Computed values

| compound | symmetry | system | method | remark | result |
|---|---|---|---|---|---|
| V8Ta | I4/mmm | - | MACE-MPA-0 (machine-learned potential) | without LO-TO splitting | top optical phonon 235 cm⁻¹ |
| Hf5Te6Se2 | C2/m | - | DFT-r2SCAN | doubtful: it includes the strain energy of another functional's geometry | energy of formation -1.05 eV per atom |
| LiScTe2 | Pmma | - | DFT-HSE06 | doubtful: it includes the strain energy of another functional's geometry | energy relative to the P-3m1 order 74.38 meV/atom |
| ZrPt7 | Fm-3m | +3% uniaxial strain along [111], other dimensions held | DFT-r2SCAN | doubtful | energy relative to the unstrained cell 15.09 meV/atom |